Simulation summary

According to HSE, ordered HgS0.5Se0.5 in P-4m2, no. 115 (lattice parameters set to Cd2SSe values) has a calculated bandgap energy of 0.16 eV.
At the GGA-PBEsol level, C15 NbCo2 (-2% biaxial strain parallel to (001)) shows a DOS near EF (about ±0.2 eV) of 1.607 states/eV per atom.
According to GFN1-xTB (tight binding), InGa2PAs2 in Imm2, no. 44 has a V/N of 24.0 Å³ per atom.
According to GGA-PBE, ordered ZnSe0.8Te0.2 in I-4m2, no. 119 (+2% biaxial strain parallel to (100)) has a V/N of 25.4 Å³ per atom.
According to MACE-MPA-0 (machine-learned potential), RuNb3O8 in Immm, no. 71 has a Hill-averaged shear modulus GH of 72.59 GPa, a Young's modulus (Voigt–Reuss–Hill average) of 196.4 GPa, an isotropic Poisson ratio (VRH) of 0.353, a speed of sound (longitudinal, polycrystalline) of 7.360 km/s, a transverse wave speed cT in a polycrystalline solid of 3.508 km/s and a Debye temperature ΘD from the average sound velocity of 514.4 K.
According to GGA-PBEsol, ordered AlAs0.2Sb0.8 in R3m, no. 160 has a density of 4.129 g cm⁻³, a mean distance to the closest neighbouring atom of 2.605 Å, a unit-cell edge length a of 4.296 Å, a unit-cell parameter c of 52.62 Å and a ⟨dNN⟩ (Al site, 4-fold coordination) of 2.632 Å.
According to GGA-PBE, LiY3Pd2Cd2 in R-3m, no. 166 has a DOS near EF (about ±0.2 eV) of 0.862 states/eV per atom.
At the GGA-PBEsol level, cubic perovskite yttrium orthoaluminate (remark: doubtful: it includes the strain energy of another functional's geometry) shows an E_form of -3.36 eV per atom. In experiments on YAlO3 (perovskite, Pnma), the formation enthalpy is -1813.4 kJ/mol (298 K).